Computed values

- ThSnI$_6$ in P$\bar{3}$1c, #163: r²SCAN+rVV10 formation enthalpy -1.03 eV per atom